First-principles data

We ran CHGNet 0.3.0 (machine-learned potential) on strontium magnesium fluoride (SrMgF4) [Cmc2_1] ((001) plane strained biaxially by +2%, remaining dimensions unchanged) and found that its energy relative to the unstrained cell is 4.009 meV/atom and its mean in-plane stress, positive in tension is 2.300 GPa.